DFT results

| compound | case | method | remark | mean initial-state Hf 4f binding-energy shift (relative to the mean line 3 to 5.5 Å from the metal in the amorphous HfO2) [eV] | lowest initial-state Hf 4f binding-energy shift (relative to the mean line 3 to 5.5 Å from the metal in the amorphous HfO2) [eV] | highest initial-state Hf 4f binding-energy shift (relative to the mean line 3 to 5.5 Å from the metal in the amorphous HfO2) [eV] |
|---|---|---|---|---|---|---|
| TaN(001)/a-HfO2/TaN(001) stack with 4.8 extra O atoms per nm² | model's 2 Hf atoms bonded to five O in the amorphous HfO2 in a stack | PBEsol on r2SCAN geometries | atoms' shifts narrowly missed their lab check; one small model of the interface; the stack has a lower, rebuilt form; the shift's zero is unsure by a few tenths of an eV; the frozen core made Hf's shifts 21% too large in test molecules | 0.23 | 0.21 | 0.25 |